Calculated properties

As measured, TiO2 (P42/mnm) has a density of 4.2 g/cm³ (rutile, 293 K) and a cohesive energy of 6.6 eV per atom (rutile). When rutile (titania) is calculated with r2SCAN+rVV10, the crystal density is 4.28 g/cm3, the energy above the convex hull of competing phases is 9 meV per atom and the cohesion energy is 6.91 eV/atom.
We ran r2SCAN on ordered In0.75Al0.25P (P-43m, No. 215) and found that its crystal density is 4.24 g/cm3, its energy above the convex hull of competing phases is 9 meV per atom and its cohesion energy is 3.51 eV/atom.
We ran r2SCAN on Ni3Zn22 (C2/m, No. 12) and found that its crystal density is 7.89 g/cm3, its energy above the convex hull of competing phases is -1 meV per atom, its cohesion energy is 1.99 eV/atom and its D(E_F) is 0.16 per eV per atom.
When CaZrV2O8 (I-4m2, No. 119) is calculated with r2SCAN, the crystal density is 3.97 g/cm3, the energy above the convex hull of competing phases is -11 meV per atom and the cohesion energy is 6.39 eV/atom.
When GdMg2Co (Cmcm, No. 63) is calculated with r2SCAN, the crystal density is 5.13 g/cm3, the energy above the convex hull of competing phases is 99 meV per atom, the cohesion energy is 3.05 eV/atom and the D(E_F) is 0.69 per eV per atom.
We ran r2SCAN on LaNdAl6 (P-6m2, No. 187) and found that its crystal density is 4.24 g/cm3, its energy above the convex hull of competing phases is 3 meV per atom and its D(E_F) is 0.32 per eV per atom.
We ran r2SCAN on Ca5Sb2Te2 (C2/m, No. 12) and found that its crystal density is 3.50 g/cm3, its energy above the convex hull of competing phases is 154 meV per atom and its cohesion energy is 3.62 eV/atom.
We ran r2SCAN on Rh5AgZn6 (Immm, No. 71) and found that its crystal density is 10.35 g/cm3, its energy above the convex hull of competing phases is -4 meV per atom, its cohesion energy is 3.66 eV/atom and its D(E_F) is 0.38 per eV per atom.